Computed values

According to PBEsol, the (100) surface of tetragonal MoFeRhNi (space group I-4m2, no. 119) (7.3 Å thick film) has a work function of 4.70 eV. At the r2SCAN+SOC level, a neutral vacancy on the tantalum sublattice (13-fold site) in tetragonal Ta$_3$Ni$_2$ (space group I4/mmm, no. 139) (25-atom host supercell, Ta-rich regime) shows a formation energy of 3.58 eV.